Computed values

When one impact of a neutral 25 eV Ar atom on amorphous SiO2 with 4.1 Si-CH3 per nm² (incident along the normal, aimed at a point 0.1 Å from the highest Si atom, on a line that passes 1.28 Å from H 1.7 Å above the top and 1.40 Å from C 0.8 Å above the top, slab at 0 K) is calculated with r2SCAN molecular dynamics (remark: not checked against measurements; the total energy wasn't well conserved; one trajectory, not a mean; a learned potential made the glass), the kinetic energy of the scattered Ar is 3.46 eV and the scattered Ar energy normalized to its incident energy is 13.8 %.
When wz-AlN:Mg,Zr with 16.7% Mg and 16.7% Zr as percentages of all cation sites ((0001) film at 0% biaxial strain, one quasi-random Al32Mg8Zr8N48 cell, single domain) is calculated with LDA (remark: not checked against measurements), the elastic tensor component C11 is 300 GPa, the elastic tensor component C12 is 145 GPa, the elastic tensor component C13 is 128 GPa, the elastic tensor component C33 is 216 GPa and the elastic tensor component C44 is 94 GPa.
We ran RPBE on fcc-Rh(111)/S/fcc-Rh(111) with an interfacial S areal density of 12.4 nm⁻² (listed from the bottom up, close-packed rows parallel, the two leads twinned) (remark: the same calculation in r2SCAN missed its lab check; an idealized interface; the parted faces rebuild; a small or negative work is unsure; a lower structure may exist) and found that its W_sep at the weakest cut is 0.08 J m-2.
When a Si atom (bonded to 3 H and N, and to Si and Ti of the surface) of intact adsorbed trisilylamine on bare C54-TiSi2(001) (coverage 0.64 per nm²) is calculated with r2SCAN+rVV10 (remark: the thin slab distorts; the surface is metastable, as it has a lower form; at best metastable, as a reacted form is lower; a bond of the surface opens), the shortest Si–H bond length is 1.50 Å, the longest Si–H bond length is 1.70 Å, the Si–N bond length is 1.80 Å, the Si–Si bond length to the surface is 2.46 Å, the interatomic distance of the Si-Ti bond (adsorbate to substrate) is 2.63 Å and the perpendicular height above the outermost heavy atom of the adsorbate-free substrate is 1.7 Å.